PbPd2O3 (#65), under 12 GPa pressure by r2SCAN meta-GGA => density of states within about 0.2 eV of the Fermi energy 0.549 states/eV per atom
Pb3NiTe4 (#160) by rev-vdW-DF2 => density of states within about 0.2 eV of the Fermi energy 0.700 states/eV per atom
Ag3Zn (#221) by AM05 => density of states within about 0.2 eV of the Fermi energy 0.269 states/eV per atom, ⟨v_F⟩ 12.26 10⁵ m/s
Al2Rh (P4/mmm) by GGA-PBEsol => density of states within about 0.2 eV of the Fermi energy 0.415 states/eV per atom, ⟨v_F⟩ 7.304 10⁵ m/s
PbSnNb2O6 (#123) by PW91 => density of states within about 0.2 eV of the Fermi energy 0.414 states/eV per atom
RuPd2Co3Si3 (#38), shear strain of +2.25% between the [001] and [100] directions by r2SCAN meta-GGA => density of states within about 0.2 eV of the Fermi energy 0.469 states/eV per atom, spin polarisation near the Fermi level -18.82 %, largest atomic spin magnetic moment 1.411 Bohr magnetons
C40 VSi2 (#181), uniaxial strain ∥ [11-20]: -4.5% by rev-vdW-DF2 => density of states within about 0.2 eV of the Fermi energy 0.586 states/eV per atom
VO2 (P42/mnm), on the lattice of NbO2 by GGA-PBE => density of states within about 0.2 eV of the Fermi energy 0.651 states/eV per atom, spin polarisation near the Fermi level 99.81 %